Computed values

Crystal & Case & Functional & Remark & Site-averaged initial-state O 1s CLBE shift relative to the same sites without the defect [eV] \\
\hline
amorphous InGaZnO4 (cooled at 270 K/ps) & 14 O atoms (those within 4 Å of the defect) at an O vacancy (charge +2; the missing O was bonded to 1 In and 2 Ga; nearest metals Ga at 2.1 Å, In at 2.2 Å, Ga at 2.4 Å, Zn at 3.0 Å and Ga at 3.0 Å) & r²SCAN & not checked against measurements; a learned potential made the glass; includes a lasting rearrangement of the glass; without the cell's charged background, about 0.2 eV higher per unit of positive charge & 0.09 \\